## amorphous InGaZnO4 of low density (5.53 g/cm³), Zn atom (bonded to 4 O at 1.97 to 2.05 Å), defect-free, quenched sample 5
r2SCAN results
remark: such values missed their lab check; a learned potential made the glass
electric quadrupole interaction constant C_Q(⁶⁷Zn): -17.2 MHz
EFG asymmetry parameter η: 0.81